Calculated properties

[DFT (r2SCAN)] ScCu₄Si₂ in P4₂/mnm: magnetic moment per atom = 0.00 μB/atom
[an independent-particle absorption spectrum (r²SCAN+D4, shifted to HSE06's gap)] SbSiTe₃ in R3̄: calculated optical absorption edge minus bandgap = 0.28 eV, Δn(589 nm) = 0.307, RI at 589 nm = 4.61
[an independent-particle absorption spectrum (r²SCAN+rVV10, shifted to HSE06's gap)] Mg₂HgCdS₄ in I4̄2m: calculated optical absorption edge minus bandgap = 0.03 eV, Δn(589 nm) = 0.012, RI at 589 nm = 2.36
[r²SCAN+rVV10] Be₂PN₃ in Cmc2₁: bulk modulus K = 234 GPa
[DFT (r2SCAN)] FeCoB₂ in Pmc2₁, (112)-oriented surface: E_surf = 2.42 J/m^2
[an optimally tuned hybrid with spin-orbit coupling] CuHg₂BS₄ in I4̄: calculated band gap = 1.31 eV
[DFT (r2SCAN)] Ac₄GeSe₃ in R3̄m: bulk modulus K = 60 GPa
[r²SCAN+rVV10] Ba₄SnSb in I4₁/amd: polarization-dependent reflectance difference (555 nm) = 3 points
[DFT (r2SCAN)] Zr3Rh in I-42m, (101) surface: E_surf = 1.74 J/m^2
[TASK] Ag2WS4 in I-42m: TASK-calculated energy separation between the lowest direct gap and the fundamental gap = 0.28 eV
[DFT (r2SCAN)] Ga₂SiS in I4̄2d, (101)-oriented surface: E_surf = 0.83 J/m^2
[DFT (r2SCAN)] Ta in R3̄m: formation energy from the elements = 0.10 eV per atom